First-principles data

According to DFT (PBEsol), MoHfCN (R3m) has a DOS near E_F (about ±0.2 eV) of 0.368 states/eV per atom and an average v_F of 5.392 10⁵ m/s.

At the DFT (PBEsol) level, NaLiW2O4 (C2/m) (+4.5% uniaxial strain along [010]) shows a DOS near E_F (about ±0.2 eV) of 0.165 states/eV per atom and a uniaxial stress (+ tensile, − compressive) of 14.09 GPa.

According to DFT (r2SCAN), a sheet of TaSn3Se8 (remark: doubtful) has a DOS near E_F (about ±0.2 eV) of 0.234 states/eV per atom.

At the DFT (PBE) level, CaTi2PAs (P3m1) (pressurized to 4 GPa) shows a DOS near E_F (about ±0.2 eV) of 1.293 states/eV per atom.

According to DFT (PBE), Ag2CoSn (Pmm2) has a DOS near E_F (about ±0.2 eV) of 0.748 states/eV per atom, a spin polarization ratio near the Fermi energy of -56.12 % and a maximum site-projected spin moment of 1.506 Bohr magnetons.

At the DFT (PBEsol) level, ordered Sn0.5Ge0.5 (P3m1) (remark: doubtful) shows a DOS near E_F (about ±0.2 eV) of 0.150 states/eV per atom.

At the DFT (PBEsol) level, Nb2CB (R-3m) (using the Mo2CB cell parameters) shows a DOS near E_F (about ±0.2 eV) of 0.376 states/eV per atom and an average v_F of 5.170 10⁵ m/s.

At the revPBE level, ordered Zr0.25Hf0.75Si0.5Ge0.5 (Pm) shows a DOS near E_F (about ±0.2 eV) of 0.295 states/eV per atom.